Simulation summary

cubic Y4Ge3 (I-43d, No. 220) by r2SCAN → shear modulus 46 GPa, Young's modulus 114 GPa
LiNi2H3 (I4/mmm) by r2SCAN → shear modulus 68 GPa, Young's modulus 173 GPa